First-principles data

Σ9 (114)[1-10] symmetric tilt grain boundary in rock-salt TiN
functional: DFT-r2SCAN
shortest N-N contact: 2.84 Å
minimum N–Ti separation: 1.87 Å
shortest Ti-Ti contact: 2.85 Å